Simulation summary

Formula  Symmetry  System  Functional  Remark  Result
4H-SiC  P63mc  interstitial Mo, in its lowest form at each charge  hybrid DFT (HSE06)  the spin is unsure; not checked against measurements  (+2/+1) charge transition level above the VBM at -1.5% hydrostatic volume change 0.837 eV; (+2/+1) charge transition level above the VBM at +1.5% hydrostatic volume change 0.833 eV; CTL (+2/+1) referenced to the valence band edge, -2% in-plane biaxial strain on (001) 0.762 eV; CTL (+2/+1) referenced to the valence band edge, +2% in-plane biaxial strain on (001) 0.726 eV; defect level E(+2/+1) − E_v in the most stable orientation, uniaxially stressed along [100] to -1% strain 0.791 eV; defect level E(+2/+1) − E_v in the most stable orientation, uniaxially stressed along [100] to +1% strain 0.825 eV
ordered Hf₀.₅Zr₀.₅O₂  Pc, monoclinic  Al–N complex (Al_Hf–N_O), an ordered alloy, in its lowest form at each charge  hybrid DFT (HSE06)  the supercell may bias an open shell's anisotropy; not checked against measurements  (+3/+1) charge transition level above the VBM at -1.5% hydrostatic volume change 2.104 eV; (+3/+1) charge transition level above the VBM at +1.5% hydrostatic volume change 2.124 eV; CTL (+3/+1) referenced to the valence band edge, -2% in-plane biaxial strain on (001) 2.049 eV; CTL (+3/+1) referenced to the valence band edge, +2% in-plane biaxial strain on (001) 2.187 eV; thermodynamic transition level ε(+3/+1) relative to the valence band maximum, uniaxial stress along [100] giving -1% strain 2.078 eV; thermodynamic transition level ε(+3/+1) relative to the valence band maximum, uniaxial stress along [100] giving +1% strain 2.140 eV
diamond cubic Si  Fd3̄m, cubic  C–N complex (C_Si–Nᵢ), in its lowest form at each charge  hybrid DFT (HSE06)  -  (0/-1) charge transition level above the VBM at -1.5% hydrostatic volume change 1.026 eV; (0/-1) charge transition level above the VBM at +1.5% hydrostatic volume change 0.931 eV; defect level E(0/-1) − E_v in the most stable orientation, uniaxially stressed along [110] to -1% strain 1.014 eV; defect level E(0/-1) − E_v in the most stable orientation, uniaxially stressed along [110] to +1% strain 0.914 eV
InGaZnO4  P2/m  N on O's site next to Sn on Ga's site, with its cations ordered, in its lowest form at each charge  hybrid DFT (HSE06)  the supercell may bias an open shell's anisotropy; its two charges lie on unlike sites or axes; not checked against measurements  (+1/0) charge transition level above the VBM at -1.5% hydrostatic volume change 1.304 eV; (+1/0) charge transition level above the VBM at +1.5% hydrostatic volume change 1.381 eV; CTL (+1/0) referenced to the valence band edge, -2% in-plane biaxial strain on (001) 1.447 eV; CTL (+1/0) referenced to the valence band edge, +2% in-plane biaxial strain on (001) 1.253 eV; thermodynamic transition level ε(+1/0) relative to the valence band maximum, uniaxial stress along [100] giving -1% strain 1.346 eV; thermodynamic transition level ε(+1/0) relative to the valence band maximum, uniaxial stress along [100] giving +1% strain 1.340 eV